1. InGaZnO₄ in a low-density amorphous state at 4.75 g/cm³, O atom (bonded to 1 In and 2 Ga at 1.82 to 2.35 Å), defect-free quenched configuration #8: r²SCAN with semicore states (remark: such values missed their lab check; a learned potential made the glass) electric quadrupole coupling constant C_Q of the O-17 nucleus 4.84 MHz
2. methylated amorphous SiO2 (a model of SiOCH), with 2.8 Si-CH3 and 1.4 OH per nm², carrying the product of O-H* + Ru(EtCp)(dmpd) → O-Ru(EtCp)* + Hdmpd, H2 adsorbed, 1.45 nm² cell: transition-state theory on HSE06-D3(BJ)//r²SCAN+rVV10 (remark: not checked against measurements; one patch of a glass that a learned potential made; the precursor's own reaction is doubtful; the slab may have a lower form) Arrhenius E_a for molecular desorption at 250 °C 0.43 eV, log10 of the rate constant for non-dissociative desorption in s⁻¹ at 150 °C 10.1, log10 of the rate constant for non-dissociative desorption in s⁻¹ at 250 °C 11.1, log10 of the rate constant for non-dissociative desorption in s⁻¹ at 350 °C 11.8, log10 of the rate constant for non-dissociative desorption in s⁻¹ at 450 °C 12.3